the reaction MoO2Cl2(g) + CH3OH(g) → Mo(s) + HCHO(g) + O2(g) + 2 HCl(g) was studied in ωB97M(2) with measured sublimation enthalpies (remark: the same calculation in ωB97M-V missed its lab check), where its ΔH(298 K) of reaction equals 5.70 eV.

Within PBEsol, a nearest-neighbor Ga_La–Vac_La pair in hexagonal La2O3 (in the lowest-energy configuration along its migration path) (remark: a rival form or path lies close; not checked against measurements) is found to have a P_min (q = -3, E_F at VBM), lowest principal value of the elastic dipole tensor P_ij (P > 0 for expansion) of -7.2 eV, an intermediate principal value of the elastic dipole tensor (positive = expansive) for charge state -3, Fermi level at the VBM of -3.1 eV and a maximum principal elastic dipole, charge -3, E_F − E_VBM = 0 (positive for expansion) of 2.9 eV.

Within r2SCAN, Au diffusing by the vacancy mechanism in WSi2 in #139 (replacing tungsten, with a tungsten-site vacancy as its partner) is found to have a net Bader charge of the Au atom in the transition state of -1.09 e, a magnetic moment of Au at the transition state of 0.0 μB, a transition-state relaxation volume of 14.9 Å3, a shortest Au-Si interatomic distance at the saddle point of 2.43 Å and a shortest Au-W interatomic distance at the saddle point of 2.91 Å.

Within r²SCAN+rVV10, one CH4 molecule in Si22C22O33H66 model of organosilicate glass (SiCOH) with a methyl-to-silicon ratio of 1 (static, min.-energy site, 1 cell, d(center–nearest atom) = 2.48 Å in pristine glass, min. contact d(H···H) = 2.23 Å) (remark: the glass is a bond-switching model) is found to have a maximum guest harmonic frequency in the frozen-host approximation of 3150 cm-1, a rigid-host harmonic frequency ω of guest mode 2 (in descending order of frequency) of 3140 cm-1, a 3rd highest guest harmonic frequency in the frozen-host approximation of 3130 cm-1, a 4th highest harmonic vibrational wavenumber of the guest in the rigid glass of 3010 cm-1, a 5th highest harmonic vibrational wavenumber of the guest in the rigid glass of 1550 cm-1 and a 6th highest harmonic vibrational wavenumber of the guest in the rigid glass of 1540 cm-1.

a capacitor stack at 0 V (film: wurtzite AlN (0001), both electrodes: Ti-terminated TiB2 (0001)) (8 cation layers thick, AlB2-type TiB2 strained to match the film, abrupt interfaces, single domain) was studied in r²SCAN+rVV10 (remark: not checked against measurements), where its out-of-plane polarization P_z of the film's central structure, evaluated at zero field with the nonpolar layered hexagonal phase as the reference equals 140.0 μC cm⁻², its electric displacement field at the center of the film equals 144.7 μC cm⁻², its mid-film ε_⊥ (vs. bulk clamped to the film's in-plane lattice) equals 0.4 % and its bulk ⟨Δz⟩ (mean out-of-plane polar cation–anion offset) equals 0.59 Å.

the Σ41 (540)[001] symmetric tilt grain boundary in CsCl-type RhAl was studied in r2SCAN (remark: not checked against measurements; a lower structure may exist), where its separation energy equals 2.91 J/m^2.

Within transition-state theory on CCSD(T)//PBE0-D3(BJ), the gas-phase reaction ZrCp2Me2 + HF → ZrCpMe2F + CpH (remark: not checked against measurements; the barrier from the reactants' complex may be much higher) is found to have a log10 of the pseudo-first-order rate constant in s⁻¹ at 100 Pa of co-reactant and 200 °C of -5.7, a log10 of the pseudo-first-order rate constant in s⁻¹ at 100 Pa of co-reactant and 300 °C of -4.2 and a log10 of the pseudo-first-order rate constant in s⁻¹ at 100 Pa of co-reactant and 400 °C of -3.1.

Within ωB97M-V//ωB97X-D3(BJ), gaseous GaMe2(iBu) (name: isobutyldimethylgallium) is found to have a vertical IE of 9.01 eV.

the loss of one H atom from adsorbed AlH3I to the Cu(111) surface, leaving AlH2I* and H* was studied in optB88-vdW//rev-vdW-DF2 (remark: this method puts whole depositions too far uphill; a bond is so stretched that an adsorbate may be little more than its pieces), where its ΔE of reaction with adsorbates at infinite separation equals -0.24 eV.

Within LAK on r²SCAN geometries, an O atom (bonded to 1 Ga and 2 Zn; 3.58 Å from the defect) at interstitial H (charge +1; as a hydroxyl; nearest metals Zn at 2.5 Å, Zn at 2.5 Å, In at 2.8 Å, Zn at 3.4 Å and In at 3.5 Å) in low-density a-InGaZnO4 (ρ = 5.53 g/cm³) (remark: such values missed their lab check; a learned potential made the glass) is found to have a ¹⁷O quadrupolar coupling constant C_Q of 5.01 MHz.

The B_i-O_i defect pair in Al in #225 (pair at 2.62 Å in a cell of 108 lattice sites, no bridging host atoms, 4 Al in the first shell of B, 4 in that of O) was studied in r2SCAN, where its relaxation volume change ΔV_rel on pairing equals 2.8 Å3, its largest shift in position of any host atom equals 0.40 Å, its Bader charge on B equals -3.48 e, its nearest B–Al separation equals 2.06 Å, its Bader charge on O equals -1.84 e and its nearest O–Al separation equals 1.83 Å.

Within ωB97X-D3(BJ), the pre-reaction complex of the gas-phase ligand exchange GaF3 + Al(CH3)2Cl → GaClF2 + Al(CH3)2F (total electron spin 0) is found to have an Al–F separation for the bond created by the reaction of 1.76 Å and a MBO(Al–F) for the bond formed during the reaction of 0.73.